We ran DD-PBE0 on HSE06 geometries on Pt on Ge's site in diamond-cubic Ge (Fd-3m) (at the measured lattice, charge -1, spin 1/2, about Cs symmetry, nucleus: Pt with 4 Ge at 2.37 to 2.39 Å, part of the defect and with the most spin) (remark: transition-metal guests' couplings missed their lab check; sensitive to the k-mesh; much of the isotropic part may be the PAW potential's error; rough, as it's sensitive to the k-mesh; the orbital term is left out, and may be large) and found that its A_iso(¹⁹⁵Pt) is -143 MHz.